Relaxed structures from a DFT study of Co on Zn's site in MgZn3Se4 (P-43m)

They can include metastable forms and reference structures, such as a clean host or a free molecule. Learned potentials proposed many of the starting structures, and made any amorphous part.

A periodic cell (CoMg6Se24Zn17, charge -2, net moment 1 μB), relaxed in DD-RSH-CAM:
48
Lattice="-5.7376 -5.7376 5.7376 -5.7376 5.7376 5.7376 -5.7376 0 -11.4751" pbc="T T T"
Se -7.21 -1.438 -9.997
Zn -8.603 0.03 -8.543
Se -10.022 -1.463 -7.164
Se -7.191 1.485 -7.211
Mg -5.774 0.039 -5.751
Zn -8.611 2.807 -5.762
Zn -8.596 -2.903 -5.741
Mg -11.505 -0.019 -5.7
Mg -11.469 5.73 -5.742
Se -9.962 -4.34 -4.328
Se -12.935 -1.467 -4.25
Se -7.2 -1.459 -4.288
Se -10.017 1.443 -4.253
Co -11.4 -2.925 -2.931
Zn -5.766 -2.865 -2.851
Zn -2.866 0.028 -2.86
Zn -11.469 2.882 -2.879
Zn -5.741 2.854 -2.881
Zn -8.629 -0.052 -2.821
Se -7.221 -4.298 -1.466
Se -4.282 -1.451 -1.462
Se -7.197 1.444 -1.471
Se -12.925 1.464 -1.49
Se -10.035 4.299 -1.455
Se -10.056 -1.452 -1.444
Zn -8.602 -2.804 -0.033
Mg -11.475 0.005 -0.008
Mg -5.756 -0.013 0.003
Zn -8.6 2.88 -0.021
Se -10.003 -4.262 1.435
Se -12.924 -1.5 1.421
Se -7.196 -1.453 1.495
Se -4.278 1.437 1.453
Se -10.036 1.499 1.457
Se -7.2 4.285 1.468
Zn -14.323 -0.033 2.828
Zn -5.736 -2.868 2.896
Zn -8.61 0.039 2.889
Zn -5.719 2.859 2.861
Se -7.2 -4.261 4.31
Se -10.036 -1.462 4.262
Se -7.174 1.491 4.303
Se -4.276 4.267 4.275
Mg -11.487 -0.003 5.721
Zn -8.606 -2.818 5.77
Zn -8.615 2.876 5.755
Se -10.04 1.456 7.202
Zn -8.6 -0.022 8.576
